Within r2SCAN meta-GGA, V_In with 3 added H near the a-Al<sub>2</sub>O<sub>3</sub>/a-In<sub>3</sub>GaZn<sub>2</sub>O<sub>8</sub> interface (2.3 Å into the amorphous In3GaZn2O8 from interface 1) (remark: one site in one model; shallow levels aren't counted) is found to have a lowest-formation-energy charge state with the Fermi level at the valence band edge of amorphous In<sub>3</sub>GaZn<sub>2</sub>O<sub>8</sub> of 2 e and an equilibrium charge state at E<sub>F</sub> = E<sub>C</sub> in a-In<sub>3</sub>GaZn<sub>2</sub>O<sub>8</sub> of 0.00 e. Within TASK, Zn replacing Hf near the interface of an amorphous HfO<sub>2</sub> layer on amorphous In<sub>3</sub>GaZn<sub>2</sub>O<sub>8</sub> (5.8 Å into the amorphous HfO2 from interface 2, at a site bonded to 6 O) (remark: one site in one model; shallow levels aren't counted) is found to have a lowest-formation-energy charge state with the Fermi level at the valence band edge of amorphous In<sub>3</sub>GaZn<sub>2</sub>O<sub>8</sub> of 0.00 e and an equilibrium charge state at E<sub>F</sub> = E<sub>C</sub> in a-In<sub>3</sub>GaZn<sub>2</sub>O<sub>8</sub> of -2 e.